Within r²SCAN-D4/SMD//B3LYP-D4 with no outer waters, the aqueous conversion of [Ti(C2H3O3)(OH)(H2O)4]²⁺ (octahedral, singlet, ligand bound by 1 alcohol O, protonated at carboxyl O) to [Ti(C2H3O3)(OH)(H2O)3]²⁺ (octahedral, singlet, ligand bound by 1 alcohol O and 1 carboxyl O, protonated at carboxyl O) (balanced by liquid water; ligand, in any protonation state: glycolate) (remark: not checked against measurements) is found to have a Gibbs energy change under standard-state conditions at 25 °C of 2.9 kJ/mol.